DFT results

hybrid DFT (HSE06) predicts that the (Au_Si–N_Si) defect complex in diamond cubic Si (charge -1, spin 1/2, about Cs symmetry, nucleus: Si with 3 Si at 2.31 to 2.35 Å and 1 Au at 2.38 Å, 2.38 Å from the atom with the most spin, mean of 2 alike) has a net spin on the atom (in its Voronoi cell) of 0.187 electrons, a net s spin on the atom (in its PAW sphere) of 0.014 electrons, a net p spin on the atom (in its PAW sphere) of 0.068 electrons and a net d spin on the atom (in its PAW sphere) of 0.001 electrons.